First-principles data

CaRh₂Al₂ (P4/nmm), (100) slab, d_slab = 4.3 Å | PET-MAD-S 1.6 (machine-learned potential) | γ_surf 1.26 J/m^2
AuSnBi (F4̄3m), (110) slab, d_slab = 4.8 Å | PET-OMAD-S (machine-learned potential) | γ_surf 0.39 J/m^2